Computed values

Formula; Case; Method; Mean length of its Al-Al bonds to the surface (before the kick) [Å]; Length of its Cl-Al bond to the surface (before the kick) [Å]; Al-Cl bond length within the group (before the kick) [Å]; Total Bader charge of the group (before the kick) [e]; Bader charge of the kicked Al (before the kick) [e]; Mean Bader charge of the Al bonded to it (before the kick) [e]
initially bare Al(110), then modified (added Cl: 13.3 per nm²); recoil ejection of AlCl from the surface, kick along the outward normal to the group fragment of 1 Al and 1 Cl as a whole with ligands that it shared with its neighbours, which has 6 Al-Al and 1 Cl-Al bonds to the surface and whose Al lies 5.69 Å below the highest atom, 0.90 nm² cell at 0 K; r2SCAN; 2.76; 2.23; 2.36; -0.54; 0.31; 0.43